Computed values

At the DFT (r2SCAN) level, PtNb₄S₈ (space group P6₃/mmc, hexagonal) shows an elastic constant (C11) of 205 GPa, an elastic constant (C12) of 67.2 GPa, an elastic constant (C13) of 39.2 GPa, an elastic constant (C33) of 146 GPa and an elastic constant (C44) of 26.8 GPa. According to DFT (r2SCAN), Nb6MnIn (space group Pm-3) has an elastic constant (C11) of 304 GPa, an elastic constant (C12) of 84.5 GPa and an elastic constant (C44) of 71.4 GPa. At the DFT (r2SCAN) level, La₆CoIr₂Pt (space group R3, rhombohedral) shows an elastic constant (C11) of 69.4 GPa, an elastic constant (C12) of 39.0 GPa, an elastic constant (C13) of 37.6 GPa, an elastic constant (C33) of 70.2 GPa, an elastic constant (C44) of 19.8 GPa and an elastic constant (C14) of -0.3 GPa. According to DFT (r2SCAN), Ba2(C3O3N3)(OCN) (space group P-1) has an elastic constant (C24) of -19.0 GPa, an elastic constant (C25) of -2.2 GPa, an elastic constant (C26) of 3.1 GPa, an elastic constant (C34) of 1.4 GPa, an elastic constant (C35) of 1.7 GPa and an elastic constant (C36) of 5.7 GPa. At the DFT (r2SCAN) level, Sr₃Ni₂Ga₃ (space group C2/m, monoclinic) shows an elastic constant (C46) of -1.7 GPa. At the DFT (r2SCAN) level, SrLaC₄ (space group C2/m, monoclinic) shows an elastic constant (C11) of 169 GPa, an elastic constant (C12) of 27.7 GPa, an elastic constant (C13) of 75.3 GPa, an elastic constant (C22) of 123 GPa, an elastic constant (C23) of 39.3 GPa and an elastic constant (C33) of 99.5 GPa. According to DFT (r2SCAN), Sr₂Mg₃Ga₂ (space group C2/m, monoclinic) has an elastic constant (C11) of 57.3 GPa, an elastic constant (C12) of 24.5 GPa, an elastic constant (C13) of 15.3 GPa, an elastic constant (C22) of 69.7 GPa, an elastic constant (C23) of 22.7 GPa and an elastic constant (C33) of 59.3 GPa. According to DFT (r2SCAN), Y2PdGe (space group P21/m) has an elastic constant (C46) of 1.3 GPa. According to r2SCAN+U, CuCoV4O12 (space group P1) has an elastic constant (C24) of 4.9 GPa, an elastic constant (C25) of -1.4 GPa, an elastic constant (C26) of 15.7 GPa, an elastic constant (C34) of 5.5 GPa, an elastic constant (C35) of 14.8 GPa and an elastic constant (C36) of 0.2 GPa. According to DFT (r2SCAN), MnNiPdPt (space group Pmmm, orthorhombic) has an elastic constant (C44) of 115 GPa, an elastic constant (C55) of 116 GPa and an elastic constant (C66) of 119 GPa. At the DFT (r2SCAN) level, La₂NiGa (space group P2₁/m, monoclinic) shows an elastic constant (C46) of 2.8 GPa. According to DFT (r2SCAN), La₂Ni₄ZnSi₃ (space group P-4m2, tetragonal) has an elastic constant (C11) of 213 GPa, an elastic constant (C12) of 53.7 GPa, an elastic constant (C13) of 106 GPa, an elastic constant (C33) of 169 GPa, an elastic constant (C44) of 61.9 GPa and an elastic constant (C66) of 20.7 GPa. At the DFT (r2SCAN) level, CaMgPt (space group Pnma, orthorhombic) shows an elastic constant (C44) of 41.3 GPa, an elastic constant (C55) of 26.5 GPa and an elastic constant (C66) of 33.7 GPa. At the DFT (r2SCAN) level, Ni₃RuSi₄ (space group Pm, monoclinic) shows an elastic constant (C11) of 360 GPa, an elastic constant (C12) of 155 GPa, an elastic constant (C13) of 134 GPa, an elastic constant (C22) of 236 GPa, an elastic constant (C23) of 140 GPa and an elastic constant (C33) of 335 GPa. At the DFT (r2SCAN) level, Sr₃Co₄Si₄ (space group I-43m, cubic) shows an elastic constant (C11) of 156 GPa, an elastic constant (C12) of 29.3 GPa and an elastic constant (C44) of 47.3 GPa. According to DFT (r2SCAN), NbPt₂ (space group Immm, orthorhombic) has an elastic constant (C11) of 421 GPa, an elastic constant (C12) of 223 GPa, an elastic constant (C13) of 125 GPa, an elastic constant (C22) of 382 GPa, an elastic constant (C23) of 226 GPa and an elastic constant (C33) of 434 GPa.